Calculations on Ba3FeRu2O9 in P63mc with r²SCAN+U yield a mean Bader effective charge Q_B of Ba of 1.61 e, a mean Bader effective charge Q_B of Fe of 1.85 e, a mean Bader effective charge Q_B of Ru of 1.94 e and a mean Bader effective charge Q_B of O of -1.17 e.